Simulation summary

## orthorhombic Ni2CuAg3 [Amm2, no. 38]
PBEsol results
remark: doubtful
electronic density of states near the Fermi level (within about 0.4 eV): 0.772 states/eV per atom

## orthorhombic Ta2AsP [Imm2, no. 44], point defect Hf_Ta (next to 2 As and 4 P), 5.56% Hf doping
vdW-DF-C09 results
electronic density of states near the Fermi level (within about 0.4 eV): 0.228 states/eV per atom

## L12 AgPd3
LDA results
electronic density of states near the Fermi level (within about 0.4 eV): 0.940 states/eV per atom

## AlB2-type titanium diboride [P6/mmm, no. 191], neutral point defect H_i, 24-atom supercell
r²SCAN results
electronic density of states near the Fermi level (within about 0.4 eV): 0.161 states/eV per atom

## hexagonal ScHf5 [P-62m, no. 189], point defect Nb_Sc, sublattice concentration 1/6
PBEsol results
electronic density of states near the Fermi level (within about 0.4 eV): 0.872 states/eV per atom

## tetragonal WMoN [I-4m2, no. 119], neutral point defect v_Mo, 30-atom supercell
PBEsol results
electronic density of states near the Fermi level (within about 0.4 eV): 0.505 states/eV per atom

## orthorhombic Ag4Cu3Al [Pmm2, no. 25]
PBEsol results
electronic density of states near the Fermi level (within about 0.4 eV): 0.292 states/eV per atom

## trigonal TaW5N6 [P3m1, no. 156], point defect O_N (site 1 of 6), 5.56% O doping
PBE results
electronic density of states near the Fermi level (within about 0.4 eV): 0.668 states/eV per atom